Calculated properties

- InGaZnO<sub>4</sub> quenched into the amorphous state at 270 K ps⁻¹, In atom (bonded to 6 O at 2.17 to 2.32 Å), quenched structure 8, no defects: r2SCAN with semicore states (remark: such values missed their lab check, which had only other elements; a learned potential made the glass) quadrupole coupling constant C_Q of ¹¹⁵In -221 MHz